Calculated properties

Q: What does PBEsol (partly with r²SCAN force constants) + T-matrix and Boltzmann transport give for Se_O in c-indium oxide (1×10²⁰ cm⁻³ defects in the +4 charge state, Se displaced on relaxation into an interstitial–vacancy-like pair, without phonon–carrier scattering) (remark: the same calculation in r2SCAN missed its lab check on dopants that give free carriers; the defect's scattering is probably a little low)?
A: The relative decrease in lattice thermal conductivity κ_L at 300 K is 45 % and the thermal resistivity increment ΔW (300 K) is 63 m K/kW.

Task: estimate the binary-encounter-Bethe (BEB) theory on Hartree-Fock orbitals with an ωB97M-V threshold result for gaseous Fe(CO)4(N2) (name: tetracarbonyl(dinitrogen)iron) (remark: not checked against measurements; its ionization threshold is unsure).
Answer: peak electron-impact TICS 15.7 Å² and E(σ_max) for electron-impact ionization 104 eV

Task: estimate the LAK on r²SCAN geometries result for a Ga atom (bonded to 4 O; 3.53 Å from the defect) at interstitial H (charge -1; as H on metal; nearest metals Zn at 1.7 Å, Ga at 1.7 Å, Zn at 2.7 Å, Zn at 3.0 Å and Zn at 3.1 Å) in non-crystalline Ga-Zn oxide of metal composition Ga:Zn = 1:2 (remark: such values missed their lab check; a learned potential made the glass; usually not the lowest form at this charge).
Answer: ⁷¹Ga quadrupole coupling constant (C_Q) 4.8 MHz

Q: What does rev-vdW-DF2 give for the band of the O-H stretch of OH bonded to Hf (one mode per cell) at the reacting site after the step Hf-O-H* + GaMe3 → Hf-O-GaMe2* + CH4 (earlier: HfCl4 binds at O-H and loses Cl as HCl, then H2O replaces the grafted group's Cl with OH, releasing HCl (three times)) on alpha-cristobalite SiO2 (101) surface carrying 4.9 × 10¹⁴ single silanols/cm² (1.6 nm² per periodic cell) (remark: such values missed their lab check in r2SCAN+rVV10; the product may have lower forms)?
A: The harmonic normal-mode frequency is 3730 1/cm.

Q: What does r²SCAN+rVV10 give for a perovskite cell of 8 CaTiO3 units with co-substitution of 1 Ca by Na and 1 Ti by Nb (single quasirandom atomic arrangement, relaxed to σ_ij = 0) (remark: not checked against measurements; the perovskite cell's tilts and polarity may come from its cation order)?
A: The ΔE vs. 0.875 CaTiO3 (perovskite) + 0.125 NaNbO3 (perovskite) is 24.1 meV per formula unit.

Task: estimate the DFT-r2SCAN result for cobalt interstitial at the 90° Shockley partial in germanium (Ge) in Fd-3m, no. 227 (Burgers vector 1/6⟨112⟩, line along ⟨110⟩, glide plane (111), core structure: glide set, with the double-period reconstruction, one defect per 16.1 Å of line).
Answer: nearest-neighbour distance of Co in the bulk, charge state +1 2.52 Å, Löwdin atomic charge on Co in the bulk (q = +1) 0.80 e and Hirshfeld magnetic moment of Co in the bulk in charge state +1 1.75 μ_B

Task: estimate the transition-state theory on r²SCAN+rVV10 result for the reaction O-Y(C5H5)2* + H2O → O-Y(C5H5)(OH)* + CpH (co-reactant's ligand exchange; following O-H* + YCp3 → O-Y(C5H5)2* + CpH; the grafted Y is bonded to one O and one OH of the surface) on hydroxylated cubic bixbyite Y2O3(111) with 3.1 bridging OH groups per nm² (in-plane supercell area 1.94 nm²) (remark: this method missed its lab check on barriers; the barrier may be largely the molecule's release from another site; the products lie above the transition state).
Answer: log10 of the rate in s⁻¹ per unoccupied site for gas-phase reactant at 1 Torr crossing the barrier at 300 °C 2.6, log10 of the rate in s⁻¹ per unoccupied site for gas-phase reactant at 1 Torr crossing the barrier at 400 °C 2.6, base-10 logarithm of the rate constant (s⁻¹) at 100 °C, with the adsorbed state as the initial state -1.5, base-10 logarithm of the rate constant (s⁻¹) at 200 °C, with the adsorbed state as the initial state 1.5, base-10 logarithm of the rate constant (s⁻¹) at 300 °C, with the adsorbed state as the initial state 3.5 and base-10 logarithm of the rate constant (s⁻¹) at 400 °C, with the adsorbed state as the initial state 4.9

Task: estimate the RPBE result for an O vacancy near the interface of monoclinic HfO2 with its (001) face on amorphous SiO2 (2.2 Å into the amorphous SiO2 from interface 1, total charge 0, reaction: among the atoms of Si-Si + NH3, a step that breaks Si-Si and N-H and forms Hf-O, Hf-N, Hf-O, Si-O and Si-H) (remark: one path at one site in one model; not checked against measurements).
Answer: reaction energy -1.64 eV

Q: What does DFT-r2SCAN give for the 9 non-hydroxyl O atoms (those within 4 Å of the defect) at interstitial H (charge -1; as a hydroxyl; nearest metals In at 2.4 Å, Zn at 2.4 Å, In at 2.5 Å, Ga at 2.6 Å and In at 3.1 Å) in amorphous oxide with a metal composition of In:Ga:Zn = 3:2:1 (remark: not checked against measurements; a learned potential made the glass; metals trap two of the electrons, and in HSE06 such forms are almost never as stable as charge +1; without the cell's charged background, about 0.2 eV higher per unit of positive charge)?
A: The mean initial-state ΔE_B(O 1s) relative to the same atoms with no defect is 0.10 eV.

Task: estimate the r²SCAN with a full core hole result for the mean spectrum of 8 random O atoms in non-crystalline In-Ga oxide of metal composition In:Ga = 1:5 (pristine structure from quench run 3, 1 eV line broadening, absolute energy scale set by the measured peak of ZnO) (remark: such values missed their lab check; a learned potential made the glass).
Answer: leading-edge position of the O K-edge XAS at σ_abs = 0.25 Mb 532.58 eV, O K-edge absorption centroid position in the 528–548 eV window 538.75 eV, O K-edge XANES peak energy (peak 1 of 2) 534.5 eV and absorption peak position E_peak at the O K edge (peak 2 of 2) 539.4 eV

Task: estimate the ωB97M-V/SMD//B3LYP-D4 result for the aqueous oxidation of the Si-Si bond of SiF2-Si on an edge of a ten-atom cage cut from silicon and capped with H, as on a (100) face (a cluster model of silicon) by ClO⁻ (3 further explicit waters, etchant at 1 mol/L, one-step oxidation) (remark: this method missed its lab check; the change with temperature is unreliable; rough, as its top isn't a saddle; only the oxidant's O transfer was searched, and its Cl transfer may be much faster).
Answer: largest free energy barrier at 80 °C measured from the reactants or any preceding minimum 44.2 kJ/mol and base-10 logarithm of the per-bond Eyring rate in s⁻¹ at 80 °C and an etchant concentration of 1 mol L⁻¹ 6.3

Task: estimate the harmonic transition-state theory on r²SCAN+rVV10//rev-vdW-DF2 result for the dissociation of adsorbed RhCl(PF3)2 into adsorbed Rh(PF3)2 and Cl on Zn-precovered Rh(111) (15.9 Zn atoms per nm²) (slab cell with a surface area of 1.57 nm²) (remark: the same calculation in rev-vdW-DF2 missed its lab check on clean surfaces' barriers; the slab's lower magnetic state isn't used; may be too fast, as any rise to the separated fragments isn't counted).
Answer: log10 of the reactive sticking probability at 300 °C 0.0

Q: What does DFT-r2SCAN give for Mn_i in α-alumina (q = +3, 2 unpaired spins)?
A: The Mn–O interatomic distance (6 closest O neighbours) is 1.91 Å, the force constant k of the Mn–O stretch (6 nearest O atoms) is 11.3 eV/Å², the Mn–Al interatomic distance (2 closest Al neighbours) is 2.26 Å and the force constant k of the Mn–Al stretch (2 nearest Al atoms) is 10.6 eV/Å².

Task: estimate the RPBE on r²SCAN geometries result for Ge_O in iridium oxide (IrO2) in P42/mnm, no. 136 (chemical potentials bounded by the elemental phases or spontaneous vacancy formation, competing compounds not considered) (remark: not checked against measurements).
Answer: solution energy of Ge under Ir-rich conditions, relative to bulk Ge 3.78 eV and solution energy of Ge under O-rich conditions, relative to bulk Ge 4.69 eV

Task: estimate the DD-PBE0 on HSE06 geometries result for Mg on Si's site next to interstitial O in beta-Si3N4 in P63/m (charge -1, spin 1/2, about Cs symmetry, nucleus: N with 1 O at 1.34 Å, 2 Si at 1.79 Å and 1 Mg at 2.22 Å, 1.34 Å from the atom with the most spin).
Answer: ¹⁴N Fermi contact hyperfine constant 14.6 MHz, ¹⁴N dipolar HFCC A_dip (A∥ = A_iso + 2A_dip) 14.9 MHz, ¹⁴N quadrupole coupling constant e²qQ/h 4.29 MHz and net unpaired spin inside the atomic Voronoi polyhedron 0.271 electrons

Task: estimate the DD-RSH-CAM result for Nb_B in boron nitride (BN) in F-43m, no. 216.
Answer: ZPL energy for hole capture by the 0 charge state 3.75 eV, d_FC (hole capture, initial charge state 0) 0.46 eV, avg. phonon energy (h⁺ capture at q = 0) 133 meV, lower bound on the Huang–Rhys factor S for hole capture in charge state 0 3.4, crossing-point barrier for nonradiative multiphonon hole capture by the center in charge state 0 5.92 eV and luminescence peak if a centre of charge 0 captures a hole radiatively 3.30 eV

Task: estimate the collision-limit rate theory on CCSD(T)//ωB97X-D3(BJ) result for gas-phase ligand exchange between ZrF4 and GeH4 to form ZrHF3 and GeH3F (remark: not checked against measurements; no saddle was found, and the real rate may be far lower).
Answer: log10 k_∞ at 100 °C (upper limit, k_∞ in cm³ molecule⁻¹ s⁻¹) -32.1, log10 k_∞ at 200 °C (upper limit, k_∞ in cm³ molecule⁻¹ s⁻¹) -27.0, log10 k_∞ at 300 °C (upper limit, k_∞ in cm³ molecule⁻¹ s⁻¹) -23.7 and log10 k_∞ at 400 °C (upper limit, k_∞ in cm³ molecule⁻¹ s⁻¹) -21.3

Q: What does optB88-vdW//rev-vdW-DF2 give for the reaction Co(tmeda)Cl2* + AlH3* → Co(tmeda)Cl* + AlH3Cl* on Co(0001) (tmeda: tetramethylethylenediamine) (remark: this method puts whole depositions too far uphill; a bond is so stretched that an adsorbate may be little more than its pieces; a pose with a barely broken bond is lower)?
A: The energy of reaction with all species adsorbed separately is -0.83 eV.

Task: estimate the HISS result for a nearest-neighbor C_Si–C_Si pair in silicon-I (total magnetization (μB): 1 for q = -1, 0 for q = -2) (remark: the pair isn't bound at some charges; this method missed its lab check).
Answer: (-/2-) charge transition level above the VBM 1.22 eV and (-/2-) charge transition level below the CBM 0.20 eV

Task: estimate the DFT (LDA) result for a bilayer of BiTeBr (Te-Bi-Br from the bottom) in AbC AbC stacking (registry given bottom first, anions in caps) (remark: not checked against measurements).
Answer: VB edge position relative to E_vac on the upper side -6.556 eV and conduction band edge with respect to the vacuum level above the slab -5.549 eV

Task: estimate the r²SCAN ΔSCF on r²SCAN+rVV10 geometries result for a surface O atom (bonded to 2 Hf, and to Al of the adsorbate; 0.1 Å above the adsorbate-free surface's top heavy atom) beside reacted AlCl3 (split into AlCl2 (on Hf and O) and Cl (on Hf)) on clean monoclinic HfO2(001) surface (coverage 0.95 × 10¹⁴ cm⁻²) (remark: its lab check passed, but had no case like this; the surface is metastable, as it has a lower form; other products may be lower).
Answer: E_B(O 1s) (adsorbate-free surface E_vac = 0, calibrated to one experimental line) 536.21 eV, XPS chemical shift of O 1s from the substrate component 0.17 eV, O 1s CLS in the initial-state approximation, relative to the substrate peak -0.22 eV and final-state component of the O 1s CLS (referenced to the substrate line) 0.39 eV

Task: estimate the RPBE//r²SCAN+rVV10 result for the reaction Br(g) → Br(surface) on C54-TiSi2(001), restructured from the clean surface, after adsorbing 7.7 Br per nm² (1.57 nm² slab cell) (remark: not checked against measurements; a rebuilt layer, which a real surface needn't reach).
Answer: coverage-averaged reaction energy, 0 → this coverage -2.63 eV

Q: What does r²SCAN-D4//ωB97X-D3(BJ) give for the gas-phase ligand exchange Ir(EtCp)(cod) + AlH3 → IrH(cod) + AlH2(EtCp) (cod: 1,5-cyclooctadiene) (remark: not checked against measurements)?
A: The enthalpy change of the reaction at 298 K is 129.0 kJ/mol.

Task: estimate the harmonic transition-state theory on r²SCAN+rVV10//rev-vdW-DF2 result for the O-transfer step from adsorbed OCHC(C)CHO to the Ir(100) surface, OCHC(C)CHO* → CHC(C)CHO* + O* (remark: the same calculation in rev-vdW-DF2 missed its lab check on barriers).
Answer: log10 of the forward rate constant in s⁻¹ at 200 °C -1.9, log10 of the forward rate constant in s⁻¹ at 300 °C 0.8, log10 of the forward rate constant in s⁻¹ at 400 °C 2.8 and lg(k_rev/s⁻¹) at 300 °C, site-normalised, unit coverages 5.0

Task: estimate the DFT-r2SCAN result for an O atom (bonded to 3 In; 3.08 Å from the defect) at an O vacancy holding two H (charge +2; as one H on metal and a hydroxyl; the missing O was bonded to 2 In and 2 Zn; nearest metals In at 1.9 Å, Zn at 2.1 Å, Zn at 2.2 Å, In at 2.6 Å and Zn at 3.7 Å) in amorphous oxide with a metal composition of In:Ga:Zn = 5:1:3 (remark: such values missed their lab check; a learned potential made the glass).
Answer: C_Q(¹⁷O) 5.14 MHz and η_Q 0.30

Task: estimate the B3LYP-D4/C-PCM result for the aqueous oxidation of the Ga-P bond of Ga(OH)2(H2O)-PH2 (a cluster model of GaP) by H2O2 (6 further explicit waters, etchant at 1 mol/L, multistep oxidation) (remark: this method missed its lab check; the metal has fewer neighbors than in many solids, so may react far more easily than its film; the metal may hold too few waters; ωB97M-V's barriers on metals are below measured ones).
Answer: increase in Gibbs energy at 25 °C across the pair of points setting the barrier in ωB97M-V 74.2 kJ/mol

Q: What does DD-r²SCAN + one-dimensional multiphonon theory with HSE06 coupling give for Ni on La's site in hexagonal La2O3 in P-3m1 (net spin 4 μB at charge +1 and 3 μB at charge 0) (remark: the same atoms are lower as another defect; the host also self-traps holes; from an extrapolated curve; such values missed their lab check badly, and real capture can be far faster)?
A: The direct MPE hole capture cross section at 300 K (initial charge 0) is 9e-15 cm².

Q: What does HSE06 on r²SCAN geometries give for an O atom (bonded to 2 In, 1 Ga and 1 Zn at 1.85 to 2.39 Å) in amorphous oxide with a metal composition of In:Ga:Zn = 1:2:1 (sample 5, generated by quenching, no defect introduced) (remark: such values missed their lab check; a learned potential made the glass)?
A: The C_Q(¹⁷O) is 4.17 MHz.

Q: What does DFT-r2SCAN give for a nearest-neighbor N_O–In_Sn pair in tetragonal rutile tin dioxide (charge +4, C1 symmetry, local vibrational mode: the 3rd highest of 4) (remark: its lab check passed, but had no case like this; may lie within the host's longitudinal optical band)?
A: The mode frequency (harmonic) is 815 1/cm and the harmonic frequency ω with nitrogen-15 substituted for the defect's nitrogen-14 atom is 811 1/cm.

Q: What does r²SCAN ΔSCF on HSE06 geometries give for a Zn atom (bonded to 3 O at 1.82 to 1.93 Å; 3.4 Å from the defect's centre; 1.6 Å into the amorphous In3GaZn2O8 from the interface) at an O vacancy with 2 Al in place of 2 Hf beside it (charge 0; 1.1 Å into the amorphous HfO2 from the interface) in a stack of a-HfO2 on a-In3GaZn2O8 (remark: atoms' shifts narrowly missed their lab check; one small model of the interface; includes a wider rearrangement of the stack; atoms move off their sites)?
A: The Zn 2p binding energy shift with respect to the same atom without the defect is 0.98 eV.

Task: estimate the DFT-r2SCAN result for an H atom (neighbours In at 1.84 Å (which has 4 O), In at 1.93 Å (5 O); nearest O at 2.61 and 2.64 Å; H at 2.09 Å) at an O vacancy holding two H (charge 0; as two H on metals; the missing O was bonded to 3 In and 1 Zn; nearest metals In at 2.2 Å, Zn at 2.2 Å, In at 2.3 Å, In at 2.5 Å and Ga at 3.2 Å) in amorphous oxide with a metal composition of In:Ga:Zn = 4:1:1 (remark: such values missed their lab check, which had only other elements; a learned potential made the glass).
Answer: ²H NMR quadrupolar coupling parameter C_Q 0.047 MHz and η_Q 0.50

Q: What does HSE06 on r²SCAN+rVV10 geometries give for polar o-ZrO2 with 3.12% of the cations replaced by Be and 1.56% of the O sites left vacant as compensation (+2% biaxially strained (001) film, disorder represented by a single Zr31BeO63 SQS, concerted polarization flip, polar and spacer layers exchanging roles) (remark: not checked against measurements; the path passes a structure below both polar states; may be too low, as this method's own top may lie elsewhere)?
A: The ferroelectric switching barrier is 8.8 meV per formula unit.